Formula & Symmetry & Case & Theory & Remark & Result \\
\hline
interstitial H in amorphous In2O3 & - & mean over samples & r²SCAN + transition-state theory & a learned potential made the glass; the activation energy is too high, to judge by measurements & effective activation energy of defect diffusion, charge state +1, 100 to 400 °C 1.29 eV \\
NbCl$_5$ adsorbed on Si(100)-(2×1) with one OH and one H per dimer, all OH on the same side of the row & - & associative (non-dissociative) adsorption at 0.85 nm⁻² & r²SCAN+rVV10 & - & shortest adsorbate–surface Nb–O distance 2.19 Å; shortest O-H···Cl hydrogen bond length, from surface H to acceptor Cl 2.35 Å; largest adsorption-induced change in Nb-Cl bond length 0.080 Å \\
gaseous ZnCl2(py) & - & py: pyridine & PBE0-D3(BJ) & - & Zn-L bond length (L bound through Cl) 2.135 Å; Zn-L bond length (L bound through N) 2.062 Å; IAO partial charge of the central Zn atom 1.38 e; atoms-in-molecules (AIM) charge of the central Zn atom 1.15 e \\
amorphous In-Ga-Zn oxide (In:Ga:Zn = 1:1:2) & - & In atom (neighbours O at 2.08, 2.11 and 2.15 Å; nearest metal Zn at 2.70 Å; 2.45 Å from the defect) with the most spin in its sphere at an O vacancy holding one H (charge 0; as H on metal; the missing O was bonded to 1 In, 1 Ga and 2 Zn; nearest metals Ga at 1.8 Å, Zn at 2.3 Å, In at 2.5 Å, Zn at 2.5 Å and Ga at 3.4 Å) & r²SCAN & a learned potential made the glass; this form is never the stable one in HSE06 & atomic s spin population ρ$_s$ in the PAW sphere 0.167 electrons; spin-up minus spin-down p occupancy of the atom's PAW sphere 0.092 electrons; spin-up minus spin-down d occupation in the atom's PAW sphere -0.002 electrons \\
gaseous Ni(CO)3(thf) & - & name: tricarbonyl(tetrahydrofuran)nickel & binary-encounter-Bethe (BEB) theory on Hartree-Fock orbitals with an ωB97M-V threshold & not checked against measurements; its ionization threshold is unsure; Hartree-Fock's electronic state may differ from DFT's & total electron ionization cross section at 50 eV 18.4 Å²; total electron ionization cross section at 70 eV 20.8 Å²; total electron ionization cross section at 100 eV 21.5 Å²; total electron ionization cross section at 200 eV 18.8 Å²; total electron ionization cross section at 500 eV 12.1 Å²; total electron ionization cross section at 1000 eV 7.61 Å² \\
BCl$_3$ on F-terminated wurtzite ZnO(10$\bar{1}$0), 11.9 F per nm² & - & coverage 0.75 per nm², reacted: split into BCl2 (on O) and Cl (on Zn), 1 B-Cl bond opened & RPBE-D3//r²SCAN+rVV10 & not checked against measurements; the surface is metastable, as it has a lower form; other products may be lower & adsorption energy with surface reaction, referenced to the gas-phase molecule (exothermic negative) -1.15 eV \\
adsorbed HF on Ru(0001) with preadsorbed N at 5.9 atoms/nm² & - & periodic surface cell of 1.02 square nanometres & rev-vdW-DF2 & - & net atoms-in-molecules (AIM) charge of the adsorbate -0.01 e; Δφ on adsorption -0.10 eV; highest-frequency harmonic mode of the adsorbate 3463 1/cm \\
clean cubic TaN(100) in a distorted geometry & - & surface Ta atom (bonded to 5 N, and to C of the adsorbate; 0.3 Å below the adsorbate-free surface's top heavy atom; one of 2 alike) beside intact adsorbed Mo(CO)6, at a coverage of 0.65/nm² & PBEsol ΔSCF on r²SCAN+rVV10 geometries & its lab check passed, but had no case like this; the thin slab distorts; the surface is metastable, as it has a lower form; the slab is probably too thin, so it may be 0.4 eV off; its calibration, in a metal, may not carry over & Fermi-referenced Ta 4f7/2 XPS binding energy calibrated to a single measured peak 23.35 eV \\
Mo⁻ formation from gaseous Mo(OH) by electron attachment with loss of neutral OH & - & - & r²SCAN-D4//ωB97X-D3(BJ) & not checked against measurements & 0 K thermochemical threshold energy 3.21 eV \\
clean Pt(111) & - & one impact of a neutral 14.3 eV Xe atom, incident axis tilted 45° from the surface normal, two top-layer Pt atoms 0.70 and 1.57 Å off axis, slab T = 0 K, depth from the top host atom (+ below, − above) & r²SCAN molecular dynamics & one trajectory, not a mean & slab kinetic energy at 296.1 fs 2.20 eV \\
InP(100)-(2×2), ending in P dimers with one H each & - & etch step *PH + HF(g) → F (on 2 In) + *PH-H (HF splitting its H-F bond), in-plane supercell area: 1.39 nm2 & r²SCAN+rVV10 & - & d(P–H) of the new bond in the product 1.42 Å \\
the gas-phase reaction GeH3Me → GeH2 + CH4 & - & - & CCSD(T)//PBE0-D3(BJ) & not checked against measurements & ΔH$_{rxn}$ at 298 K 131.0 kJ mol⁻¹ \\
beta-silicon nitride & - & point defect Sb$_\text{N}$, charge -1, spin 1/2, on the N site with 3 Si at a mean 1.74 Å, about Cs symmetry, nucleus: Sb with 3 Si at 2.36 to 2.39 Å, part of the defect, 2.36 Å from the atom with the most spin & PBEsol on HSE06 geometries & this charge is never the stable one; the isotropic part lacks core polarization; in a test radical the isotropic part was over 25% off the all-electron value & A$_{iso}$(¹²¹Sb) -29.1 MHz; anisotropic ¹²¹Sb hyperfine constant b (A∥ = a + 2b) -1.98 MHz \\
amorphous multicomponent oxide with In, Ga and Zn cations in a mole ratio of 5:1:6 & - & In atom (with a share of the trapped electrons; neighbours O at 2.09, 2.17, 2.19 and 2.38 Å; nearest metal In at 2.78 Å; 2.77 Å from the defect) at interstitial H (charge -1; as a hydroxyl; nearest metals Zn at 2.4 Å, In at 2.6 Å, In at 2.8 Å, In at 2.9 Å and In at 3.1 Å) & LAK ΔSCF on r²SCAN geometries & not checked against measurements; a learned potential made the glass; metals trap two of the electrons, and in HSE06 such forms are almost never as stable as charge +1; includes a lasting rearrangement of the glass; without the cell's charged background, about 0.2 eV higher per unit of positive charge & In 3d XPS binding energy shift vs. the mean over In atoms in the defect-free film -0.14 eV \\
clean W(110) & - & AlCl3 adsorbed, 1.13 nm² periodic slab model & optB88-vdW//r²SCAN+rVV10 & not checked against measurements & ΔE$_{ads}$ for the molecularly adsorbed state (negative = stable) -2.40 eV \\
reaction Rh(Cp)* + H* → Rh* + CpH* on Al/Rh-terminated RhAl(110) & - & - & harmonic transition-state theory on RPBE//rev-vdW-DF2 & the saddle has no imaginary mode on a rigid slab; the saddle is only one stage's, and another may be higher; DFT didn't follow the whole path & log10 of the forward rate constant in s⁻¹ at 200 °C, per site at unit coverages -8.2; log10 of the forward rate constant in s⁻¹ at 300 °C, per site at unit coverages -4.4; log10 of the forward rate constant in s⁻¹ at 400 °C, per site at unit coverages -1.8; log₁₀(k_−1/s⁻¹), reverse step, per site with θ = 1 for each reacting adsorbate, T = 300 °C 7.3 \\
monoclinic ZrO2 & P21/c & S on O's site, on the O site with 3 Zr neighbours at a mean 2.09 Å, net spin 0 μB at charge +2 and 1 μB at charge +1 & r²SCAN & it has rearranged away from the named sites; one charge is never the lowest (negative U); the carrier changes its orbital on the way; such barriers missed their lab check, and real ones can be far lower & ΔE$_b$ for e⁻ capture (Marcus), initial charge state +2 0.02 eV \\
amorphous multicomponent oxide with In, Ga and Zn cations in a mole ratio of 1:3:6 & - & Zn atom (bonded to 4 O; 3.38 Å from the defect) at interstitial H (charge -1; as a hydroxyl; nearest metals Zn at 2.5 Å, Zn at 2.6 Å, Zn at 2.7 Å, Ga at 2.8 Å and Ga at 2.8 Å) & r²SCAN & not checked against measurements; a learned potential made the glass; metals trap two of the electrons, and in HSE06 such forms are almost never as stable as charge +1; without the cell's charged background, about 0.2 eV higher per unit of positive charge; with the core hole its sign may differ & ΔE$_B$(Zn 1s, initial state) with respect to the pristine-film Zn average -0.20 eV; Zn 1s binding energy shift without final-state effects, relative to the same atom in the absence of the defect 0.04 eV \\
Ca2Pd2Cd & Immm & r2SCAN structure, axes a < b < c & HSE06 + Boltzmann transport with a constant relaxation time & the same calculation in r2SCAN missed its lab check on Hall coefficients for a constant mean free path & ordinary R$_H$ (B ∥ a, B → 0, 295 K) -1.53 ×10⁻¹⁰ m³/C; ordinary Hall effect (OHE) coefficient in a weak b-axis magnetic field at 295 K (negative for electrons) -1.21 ×10⁻¹⁰ m³/C; ordinary Hall resistivity per unit field ρ$_H$/B at 295 K for weak B along c (negative for electron-like conduction) -1.70 ×10⁻¹⁰ m³/C; directional mean of the ordinary Hall coefficient for ω$_{cτ}$ ≪ 1 at 295 K (R$_H$ < 0 for electrons) -1.48 ×10⁻¹⁰ m³/C \\
hafnium oxide & Pca2$_1$, No. 29 & point defect Sn$_\text{Hf}$ & r²SCAN & - & Q$_{Bader}$(Sn), q = 0 2.58 e; Q$_{Bader}$(Sn), q = -2 1.53 e \\
Bi adatom on free-standing monolayer InSe & - & - & r²SCAN+rVV10 & such values missed their lab check & (2+/+) charge transition level above the VBM -0.40 eV; (2+/+) charge transition level below the CBM 2.47 eV; ε(+2/+1) − E$_{vac}$ -6.67 eV; (+/0) charge transition level above the VBM 1.05 eV; (+/0) charge transition level below the CBM 1.02 eV; ε(+1/0) − E$_{vac}$ -5.22 eV \\
Σ13 (510)[001] symmetric tilt grain boundary in rock-salt MgO & - & - & r²SCAN & - & closest Mg-Mg contact distance 2.80 Å; shortest Mg···O contact 1.92 Å; closest O-O contact distance 2.80 Å \\
single Sr impurity in carbon-doped silicon oxide (SiCOH) with 25% CH$_2$ bridging & - & charge q = +2, average of all cells & HSE06 on r²SCAN geometries & not checked against measurements; the glass is a bond-switching model & E$_m$ for migration 10 Å away from the lowest-energy site 1.48 eV \\
clean Cu(111) & - & Ge atom (in F3Ge; bonded to 3 F, and to Cu of the surface) of reacted GeF4 (split into F3Ge (on Cu) and F (on Cu)), at a coverage of 1.14/nm² & r²SCAN on r²SCAN+rVV10 geometries & other products may be lower & initial-state Bader charge of Ge (no core hole) 1.67 e; Bader charge on Ge in the core-hole state, including the charge of the hole 1.87 e; number of electrons gained by the adsorbate on core-hole formation from Bader analysis, which overestimates the charge transfer 0.70 \\